{"compound": "GaN with an a-P₀.₇Ga₀.₃O₂.₂ overlayer", "method": "r²SCAN with hybrid band edges", "remark": "a learned potential made the glass", "valence band discontinuity (barrier for holes) [eV]": 1.928}
{"compound": "Ir3Pt on amorphous HfSiO4", "method": "r²SCAN with HSE06 band edges", "remark": "a learned potential made the glass; doubtful", "hole barrier height [eV]": 3.41}
{"compound": "4H-SiC with an a-Ti₀.₉Ba₀.₁O₁.₆₃N₀.₁₈ overlayer", "method": "r²SCAN with hybrid band edges", "remark": "a learned potential made the glass", "valence band discontinuity (barrier for holes) [eV]": 1.524}
{"compound": "largely disordered AlHf gate electrode on a-ZrO₂", "method": "r²SCAN with HSE06 band edges", "remark": "a learned potential made the glass; doubtful", "hole barrier height [eV]": 4.202}
{"compound": "GaN with an a-Al₀.₉B₀.₁O₁.₅ overlayer", "method": "r²SCAN with hybrid band edges", "remark": "a learned potential made the glass", "valence band discontinuity (barrier for holes) [eV]": 1.571}
{"compound": "crystalline W on amorphous HfO2", "method": "r²SCAN with HSE06 band edges", "remark": "a learned potential made the glass; doubtful", "hole barrier height [eV]": 3.988}
{"compound": "crystalline Cu gate electrode on a-Al₂O₃, with 2 O/nm² at the interface", "method": "r²SCAN with HSE06 band edges", "remark": "a learned potential made the glass; doubtful", "hole barrier height [eV]": 3.353}
{"compound": "largely disordered CuZr gate electrode on a-ZrO₂, with 4.5 O/nm² at the interface", "method": "r²SCAN with HSE06 band edges", "remark": "a learned potential made the glass; doubtful", "hole barrier height [eV]": 4.28}